{"compound": "ordered Ba1.5Ca0.5Si(110)", "space_group": "Ibam", "system": "terminated by half a plane of Ba over Ba, from the bulk band edges", "method": "r2SCAN", "electron affinity (EA) [eV]": 1.78}
{"compound": "alpha-Gd(10-11)", "system": "terminated by Gd over Gd", "method": "r2SCAN", "azimuthally averaged tensile surface stress [N/m]": 0.9}
{"compound": "Ga2O3", "system": "N migration by the interstitial mechanism, β-phase, charge +1, unpaired electrons: 2", "method": "HSE06", "remark": "If the spin changes on the way, to 0 unpaired electrons, the barrier in r2SCAN could be as low as 1.16 eV, or lower if opposite spins part; If the spin changes on the way, to 0 unpaired electrons, the barrier in HSE06 could be as low as 1.17 eV, or lower if opposite spins part; In r2SCAN, in the smaller cell, this record's own spin lies at only 1.11 eV at the highest saddle of the path with 0 unpaired electrons; this method missed its lab check", "migration barrier along [0 1 0] [eV]": 2.11}
{"compound": "SrIrIn6(011)", "space_group": "Pmma", "system": "terminated by Sr (out of SrIn2) over In, In, 2 In (out of SrIn2) and Ir", "method": "r2SCAN", "outward displacement of the outermost Sr atoms relative to the slab centre [Å]": -0.42}
{"compound": "Sr2ScGaS5", "space_group": "Cmc21", "system": "Mg_Sc center, growth conditions most conducive to defect formation", "method": "r²SCAN with HSE06 band edges", "defect formation energy at mid-gap [eV]": 0.25}
{"compound": "Mg2AsN3", "space_group": "Cmc21", "system": "V_Mg center", "method": "HSE06", "remark": "further charges may be stable", "trap level Et − Ev (0/−2) [eV]": 1.87, "trap depth Ec − Et (0/−2) [eV]": 2.24}
{"compound": "Y2IrPtSi4(011)", "space_group": "Amm2", "system": "terminated by half a plane of Y over Y, Si and Ir and, on the other side, terminated by half a plane of Y over Si and Pt", "method": "r2SCAN", "mean surface energy γ [J/m2]": 1.62, "azimuthally averaged mean surface stress (tensile > 0) [N/m]": 1.8}
{"compound": "Ba2BS6", "space_group": "P21/c", "method": "r²SCAN+rVV10", "closest B–S contact distance [Å]": 1.79, "shortest S–S bond length [Å]": 2.05, "closest Ba–S contact distance [Å]": 3.08}